Simulation summary

Formula  Space group  Case  Method  Remark  Result  measured
Lu$_{2}$O$_{3}$ (lutetia)  R$\bar{3}$c, #167  at 300 K  r2SCAN  -  lattice thermal conductivity along the a axis within a single 100 nm grain 7.3 W m-1 K-1; κ$_{L}$ along b in a single 100 nm grain 7.3 W m-1 K-1; lattice contribution to the thermal conductivity along c within one grain of size 100 nm 6.5 W m-1 K-1  -
cubic BZO  -  -  r2SCAN  -  ε$_{inf}$ 4.48; ε$_{ionic}$ 49.8; RI 2.12; birefringence Δn 0.000; normal-incidence reflectance below the band gap 0.128; clamped-ion polarisability 9.54 Å³ per formula unit  electronic permittivity 4
PON  I212121  -  r2SCAN  -  ε$_{inf}$ 3.04; ε$_{ionic}$ 2.93; RI 1.74; birefringence Δn 0.138; normal-incidence reflectance below the band gap 0.073; clamped-ion polarisability 3.61 Å³ per formula unit  -
Ca$_{2}$F$_{6}$Ni  P4$_{2}$/mnm, #136  -  r2SCAN+U  -  E$_{form}$ -3.54 eV atom⁻¹  -
AlCdSbTe  R3m, #160  at 600 K  r2SCAN+rVV10  -  wavenumber below which vibrational modes carry 50% of the heat current 42 1/cm; wavenumber below which vibrational modes carry 90% of the heat current 87 1/cm  -
In4Sn3O12  P1  -  r2SCAN  signs depend on the cell's orientation  d11 coefficient -3.2 pC/N; d12 coefficient 1.3 pC/N; d13 coefficient 1.6 pC/N; d14 coefficient -2.2 pC/N; d15 coefficient -1.1 pC/N; d16 coefficient 1.9 pC/N  -
InNi$_{2}$SbZr$_{2}$  I$\bar{4}$2d, #122  -  r2SCAN  -  static dielectric constant 26.6  -
cubic perovskite CsCdBr3  Pm-3m  -  r2SCAN+rVV10 and r2SCAN  -  frequency of the most intense IR-active phonon 163 1/cm; band strength A of the most intense IR absorption 323 km/mol; total IR intensity 534 km/mol; frequency of the highest polar LO mode 192 1/cm  -
As$_{2}$GaK$_{2}$Na  Ibam, #72  electrons  r2SCAN + spin-orbit coupling  -  maximum PF/τ at room temperature 23 ×10¹⁰ W/(m K² s); maximum PF/τ at 600 K 49 ×10¹⁰ W/(m K² s); maximum PF/τ at 900 K 66 ×10¹⁰ W/(m K² s)  -
Al$_{2}$CaMg$_{2}$N$_{4}$  Cm, #8  -  r2SCAN  -  highest electromechanical coupling k² in the thickness-shear mode 15.2 %; max. e31,f (clamped film) 1.89 C m⁻²; energy harvesting figure of merit in the optimum orientation 21.5 GPa  -
AsCaMgSbSr  Cmc2$_{1}$, #36  -  r2SCAN+rVV10 and r2SCAN  signs depend on the cell's orientation  d15 coefficient 4.0 pC/N; d24 coefficient 8.1 pC/N; d31 coefficient -2.5 pC/N; d32 coefficient 4.4 pC/N; d33 coefficient -1.1 pC/N  -
double perovskite IrNaNd$_{2}$O$_{6}$  -  at 600 K  r2SCAN  -  lattice thermal conductivity along the a axis 1.6 W m-1 K-1; b-axis lattice thermal conductivity 1.9 W m-1 K-1; c-axis phonon thermal conductivity k$_{ph}$ 1.6 W m-1 K-1  -